{"compound": "rhombohedral HfBi2CaO6", "space_group": "R3", "system": "-2.4% isotropic strain within the (0001) plane", "method": "MACE-MPA-0 (machine-learned potential)", "strain energy per atom [meV per atom]": 12.81, "average in-plane stress (tensile positive) [GPa]": -5.637}
{"compound": "K2NiF4-type C2S", "space_group": "I4/mmm", "system": "+1% isotropic strain within the (100) plane", "method": "GGA-PBEsol", "strain energy per atom [meV per atom]": 2.136, "average in-plane stress (tensile positive) [GPa]": 3.197}
{"compound": "tetragonal ordered Sr0.5Ca0.5O", "space_group": "I4_1/amd", "system": "-3% uniaxial strain parallel to [110]", "method": "rigid-ion Morse (force field)", "strain energy per atom [meV per atom]": 4.698, "uniaxial stress (+ tensile, − compressive) [GPa]": -3.264}
{"compound": "orthorhombic Cd3PbSe3Te", "space_group": "Pmm2", "system": "-1.5% isotropic strain within the (010) plane", "method": "r2SCAN+rVV10", "strain energy per atom [meV per atom]": 1.889, "average in-plane stress (tensile positive) [GPa]": -0.603}
{"compound": "monoclinic ordered ZnS0.25Se0.25Te0.5", "space_group": "Cm", "system": "-3% uniaxial strain parallel to [010]", "method": "N12", "strain energy per atom [meV per atom]": 5.642, "uniaxial stress (+ tensile, − compressive) [GPa]": -2.353}
{"compound": "cubic Ag3AsSe4", "space_group": "P-43m", "system": "-2.4% isotropic strain within the (111) plane", "method": "HISS", "strain energy per atom [meV per atom]": 6.267, "average in-plane stress (tensile positive) [GPa]": -1.577}
{"compound": "tetragonal ZGP", "space_group": "P-4m2", "system": "+2% isotropic strain within the (001) plane", "method": "r²SCAN", "strain energy per atom [meV per atom]": 6.791, "average in-plane stress (tensile positive) [GPa]": 2.715}
{"compound": "ilmenite-type zinc metastannate", "space_group": "R-3", "system": "+3.6% uniaxial deformation along [0001], cell otherwise fixed", "method": "r2SCAN+rVV10", "strain energy per atom [meV per atom]": 10.13, "uniaxial stress (+ tensile, − compressive) [GPa]": 7.787}
{"compound": "wurtsalt ZnZrN2", "space_group": "P3m1", "system": "+3% biaxial strain in the (0001) plane", "method": "SCAN", "strain energy per atom [meV per atom]": 29.52, "average in-plane stress (tensile positive) [GPa]": 12.27}
{"compound": "davemaoite (calcium metasilicate)", "space_group": "Pm-3m", "system": "+1.5% isotropic strain within the (110) plane", "method": "r²SCAN", "strain energy per atom [meV per atom]": 7.054, "average in-plane stress (tensile positive) [GPa]": 8.053}
{"compound": "orthorhombic barium peroxide", "space_group": "Cmcm", "system": "-3.6% uniaxial strain parallel to [010]", "method": "GGA-PBEsol", "strain energy per atom [meV per atom]": 0.332, "uniaxial stress (+ tensile, − compressive) [GPa]": -0.135}
{"compound": "orthorhombic SnInF5", "space_group": "Immm", "system": "-1.5% isotropic strain within the (001) plane", "method": "GGA-PBEsol", "strain energy per atom [meV per atom]": 3.048, "average in-plane stress (tensile positive) [GPa]": -1.679}
{"compound": "tetragonal Cu2LuLaO2Se2", "space_group": "P4mm", "system": "-0.8% uniaxial strain parallel to [100]", "method": "r2SCAN+D4", "strain energy per atom [meV per atom]": 0.499, "uniaxial stress (+ tensile, − compressive) [GPa]": -1.193}
{"compound": "monoclinic ordered WSe0.5STe0.5", "space_group": "Cm", "system": "-1% uniaxial strain parallel to [001]", "method": "rVV10", "strain energy per atom [meV per atom]": 1.145, "uniaxial stress (+ tensile, − compressive) [GPa]": -1.735}
{"compound": "InAl4P4Sb", "space_group": "R3m", "system": "+3% uniaxial strain along [11-20], other dimensions held", "method": "GGA-PBEsol", "strain energy per atom [meV per atom]": 8.068, "uniaxial stress (+ tensile, − compressive) [GPa]": 3.665}
{"compound": "monoclinic TaNO", "space_group": "C2/m", "system": "+2.4% biaxial strain in (100), no Poisson relaxation", "method": "r²SCAN", "strain energy per atom [meV per atom]": 25.55, "average in-plane stress (tensile positive) [GPa]": 11.97}
{"compound": "stannite copper zinc tin sulfide", "system": "+0.75% uniaxial strain parallel to [100]", "method": "r²SCAN", "strain energy per atom [meV per atom]": 0.187, "uniaxial stress (+ tensile, − compressive) [GPa]": 0.401}
{"compound": "anatase titania", "space_group": "I4_1/amd", "system": "-0.8% isotropic strain within the (001) plane", "method": "PET-OMat-S (machine-learned potential)", "strain energy per atom [meV per atom]": 1.324, "average in-plane stress (tensile positive) [GPa]": -2.207}
{"compound": "monoclinic SnSi4Ge2C", "space_group": "Cm", "system": "-3% isotropic strain within the (001) plane", "method": "GFN1-xTB (tight binding)", "strain energy per atom [meV per atom]": 12.05, "average in-plane stress (tensile positive) [GPa]": -3.233}
{"compound": "tetragonal AgPdLu2", "space_group": "P4/mmm", "system": "+1.5% uniaxial strain parallel to [110]", "method": "GGA-PBEsol", "strain energy per atom [meV per atom]": 1.406, "uniaxial stress (+ tensile, − compressive) [GPa]": 1.587}
{"compound": "SiN2", "space_group": "Pa-3", "system": "-2.4% biaxial strain in the (001) plane", "method": "GFN1-xTB (tight binding)", "strain energy per atom [meV per atom]": 22.18, "average in-plane stress (tensile positive) [GPa]": -20.30}
{"compound": "monoclinic ordered Sn0.125Si0.875", "space_group": "Cm", "system": "+0.8% isotropic strain within the (001) plane", "method": "GFN1-xTB (tight binding)", "strain energy per atom [meV per atom]": 1.271, "average in-plane stress (tensile positive) [GPa]": 1.094}
{"compound": "AuSn2", "space_group": "Pnnm", "system": "+1.5% biaxial strain in the (010) plane", "method": "PET-OMat-S (machine-learned potential)", "remark": "doubtful: it relaxed to a cell whose proportions differ from the given one's by over 8%", "strain energy per atom [meV per atom]": 1.714, "average in-plane stress (tensile positive) [GPa]": 0.569}
{"compound": "rhombohedral ordered Ge0.25Si0.75", "space_group": "R-3", "system": "-0.5% isotropic strain within the (0001) plane", "method": "Tersoff (force field)", "strain energy per atom [meV per atom]": 0.474, "average in-plane stress (tensile positive) [GPa]": -0.780}
{"compound": "tetragonal TlCs4I4Cl", "space_group": "I4", "system": "+0.8% uniaxial strain parallel to [100]", "method": "PET-OMAD-S (machine-learned potential)", "strain energy per atom [meV per atom]": 0.150, "uniaxial stress (+ tensile, − compressive) [GPa]": 0.117}
{"compound": "cubic AlIrMnTa", "space_group": "F-43m", "system": "+1.5% uniaxial deformation along [111], cell otherwise fixed", "method": "r²SCAN", "strain energy per atom [meV per atom]": 4.267, "uniaxial stress (+ tensile, − compressive) [GPa]": 6.362}
{"compound": "orthorhombic SnCu2Te3", "space_group": "Imm2", "system": "+1.6% isotropic strain within the (001) plane", "method": "HSE12s", "strain energy per atom [meV per atom]": 2.766, "average in-plane stress (tensile positive) [GPa]": 0.936}
{"compound": "rhombohedral ordered In0.5Ga0.5P0.5As0.5", "space_group": "R3m", "system": "-4.5% biaxial strain in (0001), no Poisson relaxation", "method": "rev-vdW-DF2", "strain energy per atom [meV per atom]": 51.57, "average in-plane stress (tensile positive) [GPa]": -8.168}
{"compound": "tetragonal ordered Sc0.5In0.5N", "space_group": "I4_1/amd", "system": "+1.5% biaxial strain in (001), no Poisson relaxation", "method": "GGA-PBEsol", "strain energy per atom [meV per atom]": 6.424, "average in-plane stress (tensile positive) [GPa]": 5.889}
{"compound": "wurtzite zinc(II) sulfide", "space_group": "P6_3mc", "system": "+1% isotropic strain within the (10-10) plane", "method": "vdW-DF-cx", "strain energy per atom [meV per atom]": 1.790, "average in-plane stress (tensile positive) [GPa]": 1.288}
{"compound": "SrO2", "space_group": "Cmcm", "system": "-3% uniaxial strain along [100], other dimensions held", "method": "r²SCAN", "strain energy per atom [meV per atom]": 3.152, "uniaxial stress (+ tensile, − compressive) [GPa]": -1.964}
{"compound": "orthorhombic gallium monoxide", "space_group": "Imm2", "system": "-1% uniaxial strain parallel to [010]", "method": "r²SCAN", "strain energy per atom [meV per atom]": 0.464, "uniaxial stress (+ tensile, − compressive) [GPa]": -0.978}